Calculated properties

CHCHCHC on Ru(0001) with 11.8 preadsorbed O atoms per nm², A = 1.02 nm²
functional: rev-vdW-DF2
nearest-neighbour C_ads–Ru_surf distance: 1.95 Å
maximum C–C bond distance in the adsorbate: 1.44 Å
max. C-H bond length (adsorbate): 1.10 Å

polar orthorhombic (Pca21) ZrO$_2$ with Ce on 9.38% of the cation sites, mechanically free, single Zr$_{29}$Ce$_3$O$_{64}$ SQS, monodomain, long axis as 1, polarization as 3, sign of P taken from the fluorite reference
functional: r2SCAN+rVV10
clamped-ion piezoelectric coefficient e33: 0.65 C/m2
piezoelectric tensor component e33, internal-displacement contribution: -2.49 C/m2
C33 at fixed internal atomic coordinates: 415 GPa

a Si dangling bond (backed by two O and one Si) near the interface of SiO2 on Si(110), 1.4 Å into the amorphous SiO2 from interface 1, total charge +1, reaction: Si-H → bare Si + H in a nearby bond
functional: r²SCAN
remark: one path at one site in one model; only H's modes are counted; the same calculation in HSE06 missed its lab check
ZPE correction to E$_a$,fwd with ordinary hydrogen (protium): -0.106 eV
ZPE correction to the forward barrier (D): -0.075 eV
ΔE$_{ZPE}$,rev (H): -0.083 eV
ΔZPE‡_rev (D): -0.059 eV
ZPE correction to the reaction energy (H): -0.023 eV
ZPE correction to ΔE$_{rxn}$ with D in place of H: -0.016 eV

α-quartz SiO2 (space group P3221), interstitial H next to interstitial H, charge -1, spin 1/2, about C2 symmetry, nucleus: O with 2 Si at 1.58 to 1.73 Å, 2.23 Å from the atom with the most spin, mean of 2 alike
functional: PBEsol on HSE06 geometries
remark: this charge is never the stable one
¹⁷O isotropic hyperfine coupling constant: 2.05 MHz
anisotropic part b of the ¹⁷O hyperfine interaction (A∥ = a$_{iso}$ + 2b): -5.70 MHz
oxygen-17 quadrupole coupling constant (QCC): -4.39 MHz
spin density integrated over the atom's Voronoi cell: 0.031 electrons

amorphous oxide of Ga and Zn in the atomic ratio 1:5, Ga atom (with a share of the trapped electrons; neighbours O at 1.89, 1.90 and 1.96 Å; nearest metal Zn at 2.52 Å; 1.57 Å from the defect) at an O vacancy (charge 0; the missing O was bonded to 1 Ga and 2 Zn; nearest metals Ga at 1.6 Å, Zn at 1.7 Å, Zn at 2.4 Å, Zn at 2.8 Å and Zn at 2.8 Å)
functional: LAK ΔSCF on r2SCAN geometries
remark: not checked against measurements; a learned potential made the glass
Ga 2p core-level shift (CLS) from the mean Ga binding energy in the pristine film: -0.80 eV

aluminum nitride, lithium-for-aluminum substitution ($\mathrm{Li_{Al}}$), net charge -2 e
functional: r²SCAN
remark: such values missed their lab check, which had only other elements
initial-state Al 2p BE shift vs. the perfect crystal (avg. of 6 atoms, 3.0 Å from defect center): -1.15 eV
initial-state Al 2p BE shift vs. the perfect crystal (avg. of 6 atoms, 3.1 Å from defect center): -1.20 eV

O vacancy in an W(110)-electrode stack of (010) m-HfO$_2$ holding 5.6 more O per nm², 3-fold Hf-coordinated site in m-HfO$_2$, 4.6 Å from the electrode's outermost plane at interface 2, 9.4×10¹³ cm⁻²
functional: HSE06
remark: one site in one model
defect charge state with E$_F$ aligned to the electrode Fermi level: 1 e
Bader electron transfer from the defect to the electrode: 0.41
nearest Hf-Hf distance spanning the vacancy: 3.47 Å

oxidation of the Ge–Si bond in the SiGe cluster model GeH$_2$(SiH$_3$)-SiH$_3$ by HO$_2$⁻ in water, 1 M etchant, +2 explicit H2O, multi-step oxidation
functional: ωB97M-V/SMD//B3LYP-D4
remark: this method missed its lab check
G(reactant complex) − G(separated reactants) at 25 °C: 29.7 kJ/mol
relative Gibbs energy of the intermediate (bond unbroken, 25 °C, separated reactants = 0): 16.6 kJ/mol
Gibbs energy of the second transition state relative to the separated reactants (Ge-O forms, Ge-Si breaks and O-O breaks, 25 °C): 48.9 kJ/mol
product-complex free energy at 25 °C, referenced to the free reactants: -411.6 kJ/mol

InGaZnO$_4$ in a low-density amorphous state at 5.53 g/cm³, Ga atom (with a share of the trapped electrons; neighbours O at 1.87, 1.90 and 1.92 Å; nearest metal In at 2.64 Å; 1.58 Å from the defect) at an O vacancy (charge 0; the missing O was bonded to 1 In and 2 Ga; nearest metals Ga at 1.6 Å, In at 1.7 Å, Ga at 2.5 Å, Zn at 3.0 Å and Ga at 3.5 Å)
functional: HSE06 ΔSCF on r2SCAN geometries
remark: not checked against measurements; a learned potential made the glass
Ga 2p core-level shift (CLS) from the mean Ga binding energy in the pristine film: -0.51 eV

polar orthorhombic (Pca21) Hf0.5Zr0.5O2 with Ca on 3.12% of the cation sites, compensating vacancies on 1.56% of the O sites and uncompensated vacancies on 1.56% of the O sites, stress-free, one quasi-random Zr16Hf15CaO62 cell, uniform polarization reversal with oxygen crossing the cation planes, through Pbcm
functional: r2SCAN+rVV10
mean anion–cation relative displacement: 0.716 Å
path-averaged effective charge of an anion: -2.01 e

an extra Ru atom in hydrogenated amorphous carbon (a-C:H) with 36% H, charge +1, Fermi level at mid-gap, mean over cells' lowest sites
functional: r²SCAN
remark: not checked against measurements; the glass is a bond-switching model
solution energy referenced to bulk Ru: 3.21 eV
solution energy referenced to the isolated Ru atom: -3.06 eV

4H-silicon carbide, beryllium-for-silicon substitution ($\mathrm{Be_{Si}}$), at a hexagonal (h) Si lattice site, total spin moment 1 μB in the -1 charge state and 0 μB in the -2 charge state
functional: HISS + one-dimensional multiphonon theory with HSE06 coupling
remark: such values missed their lab check badly, and real capture can be far faster
direct nonradiative multiphonon electron capture cross section at T = 300 K, initial charge state -1: 5e-22 cm²